{"compound": "L12 AuPd3", "system": "-2% biaxial strain in the (110) plane", "method": "GGA-PBE", "density [g/cm³]": 13.66, "mean distance to the nearest neighbour [Å]": 2.768, "shortest distance from Pd to its first shell of neighbours [Å]": 2.768, "longest distance from Pd to its first shell of neighbours [Å]": 2.895, "strain normal to the (110) plane [%]": 2.493}
{"compound": "rock salt CaTe", "space_group": "Fm-3m", "method": "GGA-PBE", "density [g/cm³]": 4.253, "mean distance to the nearest neighbour [Å]": 3.199, "lattice constant a [Å]": 6.398, "mean distance from the Ca site to its 6 nearest neighbours [Å]": 3.199, "measured": "density 4.33 g/cm³ (B1), a = 6.34 Å (rock-salt, 298 K)"}
{"compound": "cubic perovskite TiSrO3", "system": "+1% uniaxial strain along [110]", "method": "GGA-PBEsol", "density [g/cm³]": 5.126, "mean distance to the nearest neighbour [Å]": 2.109, "shortest distance from Ti to its first shell of neighbours [Å]": 1.944, "longest distance from Ti to its first shell of neighbours [Å]": 1.955, "mean transverse strain [%]": -0.234, "measured": "unstrained TiSrO3 (Pm-3m): density 5.122 g/cm³ (293 K)"}
{"compound": "rhombohedral CaCNBi", "space_group": "R3m", "method": "GGA-PBEsol", "density [g/cm³]": 4.953, "mean distance to the nearest neighbour [Å]": 1.762, "lattice constant a [Å]": 4.281, "lattice constant c [Å]": 17.43, "mean distance from the Bi site to its first shell of neighbours [Å]": 2.050}
{"compound": "monoclinic W7Ti", "space_group": "P2/m", "method": "r²SCAN", "density [g/cm³]": 17.40, "mean distance to the nearest neighbour [Å]": 2.730, "lattice constant a [Å]": 2.766, "lattice constant b [Å]": 8.933, "lattice constant c [Å]": 5.238, "β of the conventional cell [°]": 100.1}
{"compound": "trigonal ordered Cd0.5Zn0.5S", "space_group": "P3m1", "method": "GGA-PBE", "density [g/cm³]": 4.346, "mean distance to the nearest neighbour [Å]": 2.413, "lattice constant a [Å]": 4.011, "lattice constant c [Å]": 6.634, "mean distance from the S site to its 4 nearest neighbours [Å]": 2.470}
{"compound": "rhombohedral FeTiO3", "space_group": "R3m", "method": "GGA-PBE", "density [g/cm³]": 3.586, "mean distance to the nearest neighbour [Å]": 1.841, "lattice constant a [Å]": 5.684, "lattice constant c [Å]": 7.535, "mean distance from the Ti site to its 3 nearest neighbours [Å]": 1.810, "measured": "FeTiO3 (ilmenite, R-3): density 4.788 g/cm³ (at STP)"}
{"compound": "rhombohedral Tl2MgAs2", "space_group": "R-3m", "method": "GGA-PBE", "density [g/cm³]": 6.959, "mean distance to the nearest neighbour [Å]": 2.853, "lattice constant a [Å]": 4.256, "lattice constant c [Å]": 26.60, "mean distance from the Tl site to its 4 nearest neighbours [Å]": 2.910}